{"formula": "bare (100) face of TiN", "case": "bis(ethylcyclopentadienyl)ruthenium adsorbed on a full inhibitor layer of butyltrihydroxysilane (bound by Si(nBu)(OH)3 → SiC4H11O3* + ½ H2; 5.6 per nm²), less one molecule per cell,, surface cell area 1.78 nm²", "xc": "rev-vdW-DF2//r²SCAN+rVV10", "remark": "not checked against measurements", "adsorption energy for molecular (undissociated) adsorption, negative if favourable [eV]": -0.59}
{"formula": "low-cristobalite SiO2(101) carrying 4.9 single silanol (≡Si–OH) sites per nm²", "case": "etch step (*NH)(*O)2SiF + HF(g) + HF(g) → (*NH)(*O)SiF2 + *OH + HF(g) (HF breaking the Si-O back bond, with a second HF as the proton's relay; NH in place of one of the site's O neighbours), cell area 1.63 nm²", "xc": "transition-state theory on r²SCAN+rVV10", "remark": "this method missed its lab check on barriers; a higher saddle may lie on the way", "decadic logarithm of the barrier-crossing rate constant in s⁻¹ from the adsorbed state at 25 °C": -11.6, "decadic logarithm of the barrier-crossing rate constant in s⁻¹ from the adsorbed state at 250 °C": -1.7, "decadic logarithm of the barrier-crossing rate constant in s⁻¹ from the adsorbed state at 600 °C": 3.5}
{"formula": "the reaction RuO(Me-amd)* → RuO* + Me-amd* on Ru(10-15)", "case": "Me-amd: N,N'-dimethylacetamidinate", "xc": "rev-vdW-DF2", "remark": "the barrier may be too low, as DFT didn't follow the whole path", "Ru-N bond length in the transition state (breaking bond) [Å]": 2.63, "modulus of the imaginary harmonic frequency of the transition structure on a rigid slab [1/cm]": 215, "net charge on the adsorbate at the saddle point (Bader partitioning) [e]": -1.19, "ZPVE correction to the forward barrier height [eV]": -0.04}
{"formula": "RhSi", "sg": "Pnma", "case": "interstitial N, under 1 bar of N2, if no compound forms", "xc": "PBEsol on rescaled r²SCAN geometries", "remark": "not checked against measurements", "log10 of the equilibrium concentration of dissolved N in atoms per host atom at 100 °C": -31.7, "log10 of the equilibrium concentration of dissolved N in atoms per host atom at 400 °C": -19.8, "log10 of the equilibrium concentration of dissolved N in atoms per host atom at 800 °C": -14.2}
{"formula": "the gas-phase reaction CrO2(NEtMe)2 → CrO2(NEtMe) + NEtMe", "xc": "a collision-limit estimate on CCSD(T)//PBE0-D3(BJ)", "remark": "not checked against measurements", "upper limit of log10 k∞ (k∞ in s⁻¹) at 200 °C": -7.2, "upper limit of log10 k∞ (k∞ in s⁻¹) at 300 °C": -2.4, "upper limit of log10 k∞ (k∞ in s⁻¹) at 400 °C": 1.0}
{"formula": "wurtzite GaN with In on 8.33% of the cation sites", "case": "(0001) film at -3% biaxial strain, one quasi-random Ga44In4N48 cell, single domain", "xc": "DFT-LDA", "remark": "the same calculation in r2SCAN+rVV10 missed its lab check", "piezoelectric charge constant d33,f of a clamped film, perpendicular to the film plane [pm/V]": 1.22}
{"formula": "dissociation of AsHI into AsH and I in the gas phase", "xc": "ωB97M-V//ωB97X-D3(BJ)", "remark": "not checked against measurements", "BDE(0 K) [eV]": 1.97}
{"formula": "amorphous indium gallium zinc oxide with an atomic ratio of In:Ga:Zn = 1:3:6", "case": "Ga atom (bonded to 4 O; 2.77 Å from the defect) at an O vacancy (charge +2; the missing O was bonded to 1 Ga and 3 Zn; nearest metals Zn at 1.9 Å, Zn at 2.4 Å, Ga at 2.8 Å, Zn at 3.0 Å and Zn at 3.1 Å)", "xc": "HSE06 on r²SCAN geometries", "remark": "such values missed their lab check; a learned potential made the glass; the sign means little, as η is near 1", "⁷¹Ga NMR quadrupolar coupling parameter C_Q [MHz]": -11.1}